Q: What does CCSD(T) with measured sublimation enthalpies give for the reaction MoI4(g) + 4/3 SiH3CH3(g) → Mo(s) + 4/3 SiI3CH3(g) + 2 H2(g), per Mo atom deposited?
A: The reaction enthalpy ΔH at T = 298 K is -2.82 eV.

Q: What does ωB97M(2) with measured sublimation enthalpies give for the reaction Ru(CH2CHCH2)2(cod)(g) + 14 (CH3)2NNH2(g) → Ru(s) + 14 CH3NCH2(g) + 14 HCN(g) + 25 H2(g) (cod: 1,5-cyclooctadiene) (remark: the same calculation in ωB97M-V missed its lab check)?
A: The reaction enthalpy ΔH at T = 298 K is 18.54 eV.